First-principles data

InGaNAs [R3m], -2% biaxial strain parallel to (0001); r²SCAN+D4 (remark: doubtful); energy relative to the unstrained cell 8.788 meV/atom
ScTaO4 [C2/c], in the LuTaO4 lattice; DD-RSH-CAM; computed smallest direct gap 6.627 eV
Sr2BaAl [P4mm]; AM05; computed band gap 0.00 eV
GaInAsSb [Pmm2]; DFT-r2SCAN (remark: metallic, and in good metals electrons carry most of the heat; the lattice part leaves out scattering by electrons, so may be too high); lowest optical phonon at the zone centre (negative if imaginary) 52.99 cm⁻¹; mean lattice thermal conductivity at 300 K 15.50 W/(m K); mean lattice thermal conductivity at 300 K with a single isotope of each element 15.62 W/(m K)
Cd3Sn3S4Se2 [P3m1]; PET-OMat-S (machine-learned potential); volume 23.8 Å³/atom
ZrNi2Cu [I4/mmm]; LAK; density of states within about 0.2 eV of the Fermi level 0.432 states/eV per atom; mean Fermi velocity 4.390 10⁵ m/s
ScTiPd2 [P4/mmm]; DFT-r2SCAN; resistivity times mean free path, ρλ (in the basal plane) 7.538 10⁻¹⁶ Ω m²; resistivity times mean free path, ρλ (along c) 8.454 10⁻¹⁶ Ω m²
V4GaGeC2 [P-6m2]; DFT-PBEsol; formation energy -0.59 eV/atom